Calculated properties

HfNbSn₂S₈ in Pm, freestanding sheet, 1 layer
functional: rVV10
formation energy: -0.82 eV/atom

YPd2Si in Pnma
functional: HSE06 hybrid DFT
remark: doubtful: it includes the strain energy of another functional's geometry
formation energy: -1.15 eV/atom